DFT results

| Formula | Symmetry | Case | Theory | Remark | Result |
|---|---|---|---|---|---|
| Y3Co2Zn | P4/mmm | - | GGA-PBEsol | - | softest optical mode frequency at q = 0 (negative if unstable) 64.04 1/cm |
| tetragonal Ca2GeSiN4 | #82 | B replacing Si, 1-in-4 replacement | SevenNet-0 (machine-learned potential) | - | substitution energy 1.9 eV |
| MnPt14Pd | P4/mmm | - | r2SCAN+rVV10 | - | near-Fermi-level density of states (DOS, window half-width ≈ 0.4 eV) 1.238 states/eV per atom; spin polarization around the Fermi energy 3.69 %; largest on-site spin moment 4.143 μ_B |
| monoclinic TaW2Mo8 | #12 | (1 1 0) surface plane, 8.3 Å thick film | EV93 | - | WF 3.6 eV |
| Sr3CaS4 | P4/mmm | (110) surface, 14.7 Å film | HISS | - | computed band-gap energy 3.9 eV |
| monoclinic TaW3Mo4 | #10 | - | GGA-PBEsol | - | near-Fermi-level density of states (DOS, window half-width ≈ 0.4 eV) 0.501 states/eV per atom; arithmetic mean of the Voigt and Reuss shear moduli 134.1 GPa; modulus of elasticity (Hill average) 348.2 GPa; highest phonon frequency at q = 0 for the cell used in the calculation 263.9 1/cm; Hill-averaged Poisson ratio 0.298; vL (polycrystal) 5.623 km/s |
| tetragonal Hf4NiGe | #97 | (1 0 0) surface plane, 12.9 Å thick film | HSE06 hybrid DFT | - | near-Fermi-level density of states (DOS, window half-width ≈ 0.2 eV) 0.723 states/eV per atom |
| rhombohedral BeZn3Se4 | #160 | Sb replacing Se (site 4 of 4), 1-in-16 replacement | HSE06 hybrid DFT | doubtful: the run may have ended in a false, metastable or unconverged electronic or spin state | computed largest energy gap near the Fermi level 1.706 eV; cell spin magnetic moment 0.000 μ_B; largest on-site spin moment 0.000 μ_B |
| Y3IrNi2Al3 | P31m | neutral Ni-on-Y antisite, 27-atom cell, from the pure elements | r2SCAN meta-GGA | - | ΔEf 2.4 eV |
| trigonal In2AlN3 | #164 | (11-20) surface plane, 9.4 Å thick film | HSE06 hybrid DFT | - | computed band-gap energy 0.2 eV |
| orthorhombic K2TlCl3 | #71 | (0 0 1) surface plane, 20.0 Å thick film | HISS | - | CBM depth below vacuum 1.0 eV |
| monoclinic AuPS2 | #6 | - | rev-vdW-DF2 | - | bulk modulus 29 GPa |
| rhombohedral BaOsF6 | #166 | - | GW (G₀W₀@r2SCAN) | - | computed band-gap energy 3.5 eV |
| hexagonal TaNiSi | #189 | (10-10) surface plane, 15.9 Å thick film | SevenNet-l3i5 (machine-learned potential) | - | γ_surf 2.5 J/m^2 |
| Sc2Co3Pt | R-3m | Zn substituting for Co, 16.7% Zn | PBEsol+DMFT | - | largest long-lived d-shell local moment in the paramagnetic state 0.402 μ_B; largest instantaneous d-electron local moment 1.487 μ_B |
| rhombohedral Mg2Pb3S3Se2 | #160 | (11-20) surface plane, 6.0 Å thick film | HISS+SOC | - | computed Eg (direct) 0.645 eV |